Simulation summary

Crystal	Symmetry	Functional	Result
ZrRhCu4	F-43m	r²SCAN	Drude plasma frequency 3.74 eV; root mean square (RMS) electron velocity on the Fermi surface 3.13 ×10⁵ m/s; resistivity–mean free path product (ρλ) 11.8 ×10⁻¹⁶ Ω m²
Rh2CrSn	P4/mmm	r²SCAN	Drude plasma frequency 3.68 eV; root mean square (RMS) electron velocity on the Fermi surface 3.75 ×10⁵ m/s; resistivity–mean free path product (ρλ) 14.5 ×10⁻¹⁶ Ω m²; lowest plasma frequency ωp 3.68 eV; ħω_p (max) 3.70 eV; figure of merit ρλ along the optimal transport axis 13.7 ×10⁻¹⁶ Ω m²